Calculated properties

[r2SCAN on HSE06 geometries] β-Ga2O3 (C2/m), S on O's site, charge +1, spin 1/2, on the O site with 3 Ga at a mean 1.91 Å, about C1 symmetry, nucleus: Ga with 5 O at 1.92 to 2.12 Å and 1 S at 2.32 Å, 2.32 Å from the atom with the most spin (remark: this charge is never the stable one; the sign means little, as η is near 1): e²qQ/h for ⁶⁹Ga = 8.96 MHz
[ωB97X-D3(BJ)] reactant complex of the gas-phase protolysis Al(CH3CH(CH3)O)(CH3)2 + PH3 → Al(CH3)2(PH2) + CH3CH(CH3)OH, singlet state: S − S(separated reactants) at 298 K and 1 bar = -152.5 J/(mol K), Hirshfeld charge of the first reactant fragment = -0.26 e
[binary-encounter-Bethe (BEB) theory on G0W0 levels//ωB97X-D3(BJ)] gaseous W(NtBu), name: (tert-butylimido)tungsten (remark: not checked against measurements): peak electron-impact TICS = 21.2 Å², energy of the electron-impact ionisation cross-section maximum = 66 eV
[r2SCAN+rVV10] unsupported 5-cation-layer HfO2 (111) slab cleaved from the centrosymmetric orthorhombic Pbcn phase, 4.9 × 5.7 × 5.2 Å cell setting, -3% equibiaxial strain, adsorbate-free (remark: not checked against measurements; it may have no barrier to the lower form; only metastable): avg. O bond length (O CN = 2, higher-E_vac side) = 2.00 angstrom, average Bader charge of O bonded to 2 cations at the surface with the higher vacuum level = -1.27 e, avg. O bond length (O CN = 3, higher-E_vac side) = 2.10 angstrom, average Bader charge of O bonded to 3 cations at the surface with the higher vacuum level = -1.31 e, avg. O bond length (O CN = 4, higher-E_vac side) = 2.25 angstrom, average Bader charge of O bonded to 4 cations at the surface with the higher vacuum level = -1.39 e